Calculated properties

Within PET-OMat-S (machine-learned potential), MgCo<sub>2</sub>Pd<sub>9</sub> (I4/mmm) is found to have a K<sub>0</sub> of 145 GPa.

LaPdMnGe2 (I-4m2) (spins parallel) was studied in PBEsol, where its unit-cell parameter a equals 4.238 angstrom, its unit-cell edge length c equals 10.40 angstrom, its density equals 7.919 g cm⁻³ and its mean nearest-neighbour distance equals 2.654 angstrom.

Within PET-OMat-S (machine-learned potential), Al4Ru2CoCu (Amm2) is found to have a G<sub>Hill</sub> of 99.06 GPa, an E<sub>VRH</sub> of 248.5 GPa, a Poisson's ratio (Hill) of 0.254, a polycrystalline longitudinal elastic wave velocity v<sub>l</sub> of 6.601 km/s, a transverse sound velocity v<sub>t</sub> of the polycrystalline aggregate of 3.789 km/s and a Debye temperature from elastic constants of 532.8 K.

AuAl<sub>8</sub> (I4/mmm) (+1.5% biaxial strain parallel to (100)) was studied in MACE-MPA-0 (machine-learned potential), where its mean atomic volume equals 16.6 A^3/atom.

Within WC, ZnAlSbSe (R3m) is found to have a mean atomic volume of 26.6 A^3/atom.

Within r²SCAN, CdZrSi<sub>2</sub>O<sub>7</sub> (C2) (uniaxial strain ∥ [100]: -1.5%) is found to have a mean atomic volume of 12.3 A^3/atom.

Within r2SCAN+rVV10, Mo<sub>2</sub>AlC MAX phase (remark: doubtful: it includes the strain energy of another functional's geometry) is found to have a formation energy per atom of -0.20 eV/atom.

Within MACE-MPA-0 (machine-learned potential), ordered Hf<sub>0.75</sub>Zr<sub>0.25</sub>Se<sub>2</sub> (Pmmm) (remark: doubtful: it relaxed to a cell whose proportions differ from the given one's by over 8%; without LO-TO splitting) is found to have a highest Γ-point phonon frequency of 207 cm^-1.